DFT results

DFT (PBEsol) predicts that the (111) surface of SrBi3 (space group Pm-3m) (14.4 Å film) has a mean distance to the nearest neighbour of 3.437 Å, a distance between the film's outermost nuclei of 11.45 Å and a shortest distance between two atoms of 3.398 Å.

DFT (PBEsol) gives a (111) slab of L12 TiZn3 (space group No. 221) (8.9 Å film) a mean distance to the nearest neighbour of 2.615 Å, a distance between the film's outermost nuclei of 6.817 Å and a shortest distance between two atoms of 2.598 Å.

DFT (PBEsol) gives the (010) surface of Sn2Ge4Se3Te3 (space group Cm) (6.3 Å film) a mean distance to the nearest neighbour of 2.639 Å, a distance between the film's outermost nuclei of 4.135 Å and a shortest distance between two atoms of 2.345 Å.

DFT (PBE) gives the (110) surface of Au2PbP2 (space group Cmcm) (12.7 Å film) a mean distance to the nearest neighbour of 2.425 Å, a distance between the film's outermost nuclei of 11.94 Å and a shortest distance between two atoms of 2.217 Å.

DFT (PBE) predicts that a (10-10) slab of hexagonal CdTe (12.1 Å film) has a mean distance to the nearest neighbour of 2.820 Å, a distance between the film's outermost nuclei of 9.994 Å and a shortest distance between two atoms of 2.748 Å.

DFT (PBE) gives a (11-20) slab of ordered Ga0.6Al0.4P (space group No. 160) (3.9 Å film) a mean distance to the nearest neighbour of 2.304 Å, a distance between the film's outermost nuclei of 2.345 Å and a shortest distance between two atoms of 2.302 Å.

DFT (PBEsol) gives a (010) slab of Ge2SeSnTe2 (space group No. 8) (6.3 Å film) a mean distance to the nearest neighbour of 2.652 Å, a distance between the film's outermost nuclei of 4.343 Å and a shortest distance between two atoms of 2.350 Å.

PBE+D3(BJ) gives a two-dimensional structure of S4SnTi (space group No. 10) (2 layers) a mean distance to the nearest neighbour of 2.464 Å, a height between the outermost atoms of 8.593 Å and a mean spacing of the layers of 5.667 Å.